DFT results

When trigonal Sc₃GeTe₂ [P-3m1] is calculated with PBEsol (remark: without LO-TO splitting), the ω_max(Γ) is 240 cm-1.
When W2NbAl [P42/mmc] is calculated with HISS (remark: doubtful), the N(E) within ~0.2 eV of EF is 0.271 states/eV per atom.